Calculated properties

Within the study of a defect (r²SCAN, against HSE06's band edges), a sodium interstitial (Na_i) in strontium orthogermanate (Pna2_1, #33) is found to have a defect formation energy E_f (E_F at midgap, most favorable chemical potentials) of 0.52 eV and an interstitial formation energy at mid-gap (elemental reference) of -0.04 eV.